Computed values

Q: What does harmonic transition-state theory on RPBE//rev-vdW-DF2 give for the reaction TiCp2* → Ti(Cp)* + (Cp)* on Si-terminated TiSi(210) (axes b < c < a) (remark: DFT didn't follow the whole path)?
A: The common logarithm of the rate constant of the back reaction in s⁻¹ per site, at 300 °C and unit coverages is 3.7.

Task: estimate the harmonic transition-state theory on rev-vdW-DF2 result for the loss of one N atom from adsorbed N2O to the Mo(110) surface, leaving NO* and N*, at a CH2CHCH2 precoverage of 2.7 per nm² (slab cell with a surface area of 1.12 nm²) (remark: this method missed its lab check on clean surfaces' barriers).
Answer: common logarithm of the rate constant of the back reaction in s⁻¹ per site, at 300 °C and unit coverages -7.6 and log10 of the reactive sticking probability at 300 °C, assuming no blocking by the layer 0.0

Task: estimate the harmonic transition-state theory on RPBE//rev-vdW-DF2 result for the reaction SiH3Cl* → SiH2Cl* + H* on Co/Si-terminated CoSi(100) precovered with 4.3 PF3 per nm² (1.17 nm² cell).
Answer: common logarithm of the rate constant of the back reaction in s⁻¹ per site, at 300 °C and unit coverages 12.1 and log10 of the reactive sticking probability at 300 °C, assuming no blocking by the layer -5.5

Task: estimate the harmonic transition-state theory on rev-vdW-DF2 result for the reaction Rh(CH2CHCH2)(CO)2* + H* → Rh(CO)2* + CH3CHCH2* on Rh(111) (remark: this method missed its lab check on barriers; a ligand is bound by another atom than usual; DFT didn't follow the whole path).
Answer: common logarithm of the rate constant of the back reaction in s⁻¹ per site, at 300 °C and unit coverages 5.6

Q: What does harmonic transition-state theory on optB88-vdW//rev-vdW-DF2 give for the loss of one H atom from adsorbed HCOOH to the Ru(0001) surface, leaving HCOO* and H*, at a CH2CHCH2 precoverage of 2.9 per nm² (slab cell with a surface area of 1.02 nm²) (remark: the same calculation in rev-vdW-DF2 missed its lab check on clean surfaces' barriers)?
A: The common logarithm of the rate constant of the back reaction in s⁻¹ per site, at 300 °C and unit coverages is 2.2.

Q: What does harmonic transition-state theory on rev-vdW-DF2 give for the reaction IrF* → Ir* + F* on Si-terminated IrSi(011) (axes b < a < c) precovered with 5.1 F per nm² (slab cell with a surface area of 1.57 nm²) (remark: this method missed its lab check on clean surfaces' barriers; the surface itself rearranges; the layer rearranges into a higher form than its reference, and a lower one may exist; an adsorbed state may be short-lived)?
A: The common logarithm of the rate constant of the back reaction in s⁻¹ per site, at 300 °C and unit coverages is 9.8.

Task: estimate the harmonic transition-state theory on optB88-vdW//rev-vdW-DF2 result for the reaction SiH2I2* → SiH2I* + I* on Ni/Si-terminated NiSi(111) precovered with 1.9 Me-amd per nm² (1.54 nm² cell, Me-amd: N,N'-dimethylacetamidinate) (remark: the same calculation in rev-vdW-DF2 missed its lab check on clean surfaces' barriers; the layer rearranges into a higher form than its reference, and a lower one may exist; the saddle has no imaginary mode on a rigid slab; the search may have missed a lower arrangement of the layer; the barrier may be too low, as DFT didn't follow the whole path; may be too fast, as any rise to the separated fragments isn't counted).
Answer: common logarithm of the rate constant of the back reaction in s⁻¹ per site, at 300 °C and unit coverages 0.9

Task: estimate the harmonic transition-state theory on RPBE//rev-vdW-DF2 result for the reaction CH3F* → CH3* + F* on Al/Ru-terminated RuAl(110) (remark: the saddle is mainly another motion than the bond's breaking; further bonds break past the saddle).
Answer: common logarithm of the rate constant of the back reaction in s⁻¹ per site, at 300 °C and unit coverages -1.3 and log10 γ at 300 °C, γ = reaction probability per gas-surface collision -8.4

Task: estimate the harmonic transition-state theory on r2SCAN+rVV10//rev-vdW-DF2 result for the reaction Al(hfac)* → Al* + hfac* on Al/Cu-terminated θ-CuAl2(101) (hfac: hexafluoroacetylacetonate) (remark: the same calculation in rev-vdW-DF2 missed its lab check on barriers; the surface itself rearranges; a much lower path may exist).
Answer: common logarithm of the rate constant of the back reaction in s⁻¹ per site, at 300 °C and unit coverages 5.6